DFT results

formula	space group	method	formation energy per atom [eV/atom]
YCu2P2Te2O4	I4/mmm, #139	r2SCAN+D3(BJ)	-1.22